crystal, symmetry, case, functional, result
TaNb₂MoP₄, P3m1, in the TaW₂MoP₄ lattice, PBEsol, DOS near EF (about ±0.2 eV) 0.311 states/eV per atom
CaAgSi₃, I4mm, -, optB86b-vdW, DOS near EF (about ±0.2 eV) 0.222 states/eV per atom
CaFe₂Al₃, P4/mmm, "+3.38% shear, axes [110] and [001]", MS2, DOS near EF (about ±0.2 eV) 0.463 states/eV per atom; electron spin polarization in an energy window around EF -10.60 %; largest atomic spin magnetic moment 2.152 μ_B
TaSi₄C₅, P3m1, -, HSE06, DOS near EF (about ±0.2 eV) 0.226 states/eV per atom
MoAl₂, Cmmm, -, HSE06, DOS near EF (about ±0.2 eV) 0.431 states/eV per atom; G_VRH 92.44 GPa; E_Hill 231.2 GPa; Poisson's ratio (Voigt–Reuss–Hill average) 0.250; longitudinal wave velocity of the polycrystalline aggregate 7.076 km/s; shear sound speed (polycrystalline) 4.083 km/s
ordered YSb₀.₂As₀.₈, Immm, -, LDA, DOS near EF (about ±0.2 eV) 0.125 states/eV per atom
molybdenum, -, -0.8% biaxial strain parallel to (111), HSE06, DOS near EF (about ±0.2 eV) 0.441 states/eV per atom; average Fermi velocity 9.792 10⁵ m/s
dicopper tin trisulfide, Imm2, "+2% equibiaxial strain in (001), other strain components zero", PBEsol, DOS near EF (about ±0.2 eV) 0.088 states/eV per atom; strain energy per atom 7.946 meV/atom; mean in-plane normal stress in the tension-positive convention 3.102 GPa